1. amorphous InGaO_x (In/Ga = 1/1), Ga atom (neighbours O at 1.89, 1.90, 1.92 and 1.92 Å; H at 1.74 Å; nearest metal In at 2.97 Å; 1.74 Å from the defect) at interstitial H (charge -1; as H on metal; nearest metals Ga at 1.7 Å, In at 1.9 Å, Ga at 2.9 Å, Ga at 3.0 Å and In at 3.5 Å): HSE06 on r2SCAN geometries (remark: such values missed their lab check; a learned potential made the glass; usually not the lowest form at this charge) ⁷¹Ga quadrupole coupling C_Q (eQV_zz/h) 10.2 MHz, electric-field-gradient (EFG) asymmetry η 0.33
2. SiCl4 adsorbed on Ru/Si-terminated CsCl-type RuSi(110) precovered with 16.5 Ru per nm², 0.97 nm² cell: optB88-vdW//rev-vdW-DF2 (remark: the same calculation in rev-vdW-DF2 missed its lab check on clean surfaces; the program warned about an electronic state; it binds differently on the clean surface) ΔE_ads relative to the clean surface (positive = weaker adsorption) -0.24 eV
3. reaction AlH3(N(CH3)3)* → AlH2(N(CH3)3)* + H* on Ir(111) precovered with 2.5 Me-amd per nm², 1.61 nm² cell, Me-amd: N,N'-dimethylacetamidinate: harmonic transition-state theory on r2SCAN+rVV10//rev-vdW-DF2 (remark: the same calculation in rev-vdW-DF2 missed its lab check on clean surfaces' barriers; may be too fast, as any rise to the separated fragments isn't counted) log₁₀ of the reaction probability per gas-surface collision at 300 °C, without blocking by the layer 0.0
4. interstitial H near the interface of amorphous HfO2 on amorphous Al2O3, 1.0 Å into the amorphous Al2O3 from interface 1, bonded to 1 O at charge +1, bonded to 1 Al + 1 Hf at charge -1: HSE06 (remark: one site in one model; the H stays a proton, with its electrons on the stack's own atoms) net spin magnetic moment in charge state 0 1 μB, minimum bond length at the H atom (H–O bond), charge state 0 0.998 Å, IAO atomic charge of H for the defect in charge state 0 0.37 e, Hirshfeld spin moment of the Hf atom carrying the most spin, charge state 0 0.35 μB
5. α-cristobalite SiO2(101) with 4.9 single silanols per nm², band of the Si-O stretch of OH bonded to Si (mixed with the bend of OH bonded to Si; motion of the slab's own bonds; 10 modes per cell) at the reacting site before the step O-H* + MoOCl4 → O-MoOCl3* + HCl, 1.6 nm² cell: rev-vdW-DF2 (remark: not checked against measurements) I_IR per cell (E ⊥ surface) 710 km/mol
6. the gas-phase reaction ReCp(C2Me2)(CO)2 → ReCp(C2Me2)(CO) + CO, C2Me2: 2-butyne: ωB97M-V//PBE0-D3(BJ) (remark: not checked against measurements) Δ_rG (700 K, 1 bar) 12 kJ mol⁻¹
7. the gas-phase protolysis SiH3N(CH3)2 + PH3 → PH2SiH3 + HN(CH3)2: ωB97M-V//ωB97X-D3(BJ) ratio of the Eckart tunneling-corrected to the uncorrected rate constant for the highest TS at 100 °C 1.1, ratio of the Eckart tunneling-corrected to the uncorrected rate constant for the highest TS at 200 °C 1, ratio of the Eckart tunneling-corrected to the uncorrected rate constant for the highest TS at 300 °C 1, ratio of the Eckart tunneling-corrected to the uncorrected rate constant for the highest TS at 400 °C 1
8. Si(100)-(2×1), with one H on each dimer atom, band of the C-C stretch of CH3 bonded to C (the lower in wavenumber of 2 such; 2 modes per cell) at the reacting site after the step Si-H* + Ir(acac)3 → Si-Ir(acac)2* + Hacac, 1.2 nm² cell: rev-vdW-DF2 (remark: not checked against measurements; the product may have lower forms) I_IR per cell (E ⊥ surface) 0.4 km/mol
9. INT2 of the aqueous acid hydrolysis of the Si–O bond in the Si(OSiH3)2F–OSiH3 cluster (SiO2 model) with H3O⁺, 3 further explicit waters, etchant at 1 mol/L, associative path; at this point: adduct: B3LYP-D4/C-PCM interatomic distance r(Si-O) for the bond to the departing group 1.641 Å
10. beta-Ga2O3, Cd at the Ga position, net charge 0, electron spin 1/2, host Ga site with 6 bonds to O averaging 2.00 Å, symmetry close to C1: r2SCAN on HSE06 geometries net unpaired spin on all cadmium atoms combined 0.11 electrons, net unpaired spin on all gallium atoms combined -0.02 electrons, net unpaired spin on all oxygen atoms combined 0.91 electrons
11. (Zn, Nb) co-doped SrZrO3 perovskite (1 Zn and 2 Nb on Zr sites per 8 f.u.), lowest-energy configuration found, zero stress, SG P-1, pseudocubic a ≤ b ≤ c, single-domain, 0 K, strain held fixed: r2SCAN+rVV10 with PBEsol's Born charges and ε∞ (remark: this method missed its lab check) minimum eigenvalue of the total (electronic + ionic) dielectric tensor 39.6, middle eigenvalue of ε_static 42.5, largest principal static dielectric constant 55.6
12. Zn0.67Mg0.33O (wurtzite), Zr content 2.08% of cation sites, compensating cation vacancies 2.08% of cation sites, fully relaxed, one Zn30Mg16ZrO48 SQS, uniform switching through the layered hexagonal (P6_3/mmc) structure: r2SCAN+rVV10 (remark: this method missed its lab check; real films switch at far lower fields) ideal coercive field from the steepest point of the switching energy profile, forward 4.9 MV/cm, homogeneous-switching coercive field from the path's steepest slope, backward 7.0 MV/cm